* antifluorite rubidium oxide, H(i)[0], periodic cell with 24 atoms: r2SCAN+D3(BJ)-ATM (remark: doubtful) total spin magnetic moment of the cell 0.111 μ_B, maximum site-projected spin moment 0.004 μ_B
* Cl2FHSr2 (space group P-4m2, no. 115), Se(Cl), sublattice concentration 1/16: PBEsol total spin magnetic moment of the cell 1 μ_B
* iron phosphate (space group C2221, no. 20), Co(Fe), sublattice concentration 1/4: PBEsol+U (remark: not the ground state) total spin magnetic moment of the cell 19 μ_B, maximum site-projected spin moment 3.757 μ_B
* Ba2LuBiO6 (barium lutetium bismuth oxide) (space group C2/m, no. 12), Va(Ba)[0], periodic cell with 30 atoms: r2SCAN+rVV10 total spin magnetic moment of the cell 2 μ_B, maximum site-projected spin moment 0.190 μ_B
* RaSrHfSnO6 (space group F-43m), In substituting for Hf, 1 in 4: PBEsol (remark: doubtful: the cell isn't fully relaxed) total spin magnetic moment of the cell 0.005 μ_B, maximum site-projected spin moment 0.001 μ_B
* Sr3MgV2O9 (space group P-3m1), Mo substituting for V, 1 in 6: SCAN0 total spin magnetic moment of the cell 1 μ_B, maximum site-projected spin moment 0.902 μ_B
* In4GaAl2As7 (indium gallium aluminum arsenide) (space group R3m, no. 160), Va(In)[0] (site 3 of 4), periodic cell with 42 atoms: r2SCAN (remark: doubtful: the moment doesn't fit the electron count, so bands are partly filled on this k-mesh) total spin magnetic moment of the cell 0.555 μ_B, maximum site-projected spin moment 0.117 μ_B
* K3Na2I5 (potassium sodium iodide) (space group Immm, no. 71), Te(I) (next to 4 K and 2 Na), sublattice concentration 1/15: r2SCAN total spin magnetic moment of the cell 1 μ_B, maximum site-projected spin moment 0.628 μ_B
* ScInAlN3 (space group P3m1), neutral N interstitial, 48-atom cell: r2SCAN total spin magnetic moment of the cell 1 μ_B, maximum site-projected spin moment 0.399 μ_B
* intermetallic Ni3Cu (space group C2/m, no. 12), Cd(Cu), sublattice concentration 1/9: r2SCAN (remark: doubtful) total spin magnetic moment of the cell 17.86 μ_B
* Cd3S2Te (space group P3m1, no. 156), Cd(Te)[0], periodic cell with 24 atoms: mBEEF (remark: doubtful) total spin magnetic moment of the cell 0.222 μ_B, maximum site-projected spin moment 0.017 μ_B
* Al2Cs2O9P2 (space group P-1, no. 2), Va(Al)[0], periodic cell with 45 atoms: MS0 total spin magnetic moment of the cell 3 μ_B, maximum site-projected spin moment 0.734 μ_B
* barium zirconate (space group I4/mcm, no. 140), Ge(O) (4-fold site), sublattice concentration 1/24: r2SCAN+D3(BJ)-ATM total spin magnetic moment of the cell 2 μ_B, maximum site-projected spin moment 0.698 μ_B
* infinite-layer CuO2Sr, Mo(Sr), sublattice concentration 1/8: PBEsol (remark: doubtful) total spin magnetic moment of the cell 1.772 μ_B
* CrAg3S4 (chromium silver sulfide) (space group I-42m, no. 121), As(S), sublattice concentration 1/16: HSE06 total spin magnetic moment of the cell 4.242 μ_B, maximum site-projected spin moment 2.068 μ_B
* Zn4SeTe3 (space group P3m1), neutral Zn interstitial, 32-atom cell: PBEsol (remark: doubtful) total spin magnetic moment of the cell 0.138 μ_B, maximum site-projected spin moment 0.041 μ_B
* digallium pentatelluride (space group I4/m, no. 87), Ta(Ga), sublattice concentration 1/8: PBEsol+SOC (remark: doubtful: the moment doesn't fit the electron count, so bands are partly filled on this k-mesh) total spin magnetic moment of the cell 1.808 μ_B, maximum site-projected spin moment 0.904 μ_B, maximum absolute local orbital moment 0.216 μ_B
* CuC4N2H4Cl2, Zn(Cu) in a sheet, sublattice concentration 1/4: LDA (remark: doubtful: the run may have ended in a false, metastable or unconverged electronic or spin state) total spin magnetic moment of the cell 0.000 μ_B, maximum site-projected spin moment 0.000 μ_B
* Rb3CrH6 (rubidium chromium hydride) (space group Fm-3m, no. 225), Sr(Rb) (12-fold site), sublattice concentration 1/12: r2SCAN+rVV10 (remark: doubtful) total spin magnetic moment of the cell 11 μ_B
* F2O6P2Zr, Va(F)[0] in a sheet, periodic cell with 33 atoms: r2SCAN+D3(BJ)-ATM total spin magnetic moment of the cell 1 μ_B, maximum site-projected spin moment 0.148 μ_B
* In3Al3PAs5 (space group Pm), Si substituting for As (site 3 of 5), 1 in 10: PBEsol (remark: doubtful) total spin magnetic moment of the cell 0.185 μ_B, maximum site-projected spin moment 0.034 μ_B
* Sc5AlN6 (space group Pmmm), neutral Al vacancy, 48-atom cell: HSE06 (remark: doubtful) total spin magnetic moment of the cell 0.000 μ_B, maximum site-projected spin moment 0.001 μ_B
* thortveitite-type indium disilicate, Co(In), sublattice concentration 1/6: PBEsol total spin magnetic moment of the cell 4 μ_B, maximum site-projected spin moment 2.944 μ_B
* stannite CFTS, Cd(Cu), sublattice concentration 1/8: BEEF-vdW (remark: not the ground state) total spin magnetic moment of the cell 15.02 μ_B, maximum site-projected spin moment 3.086 μ_B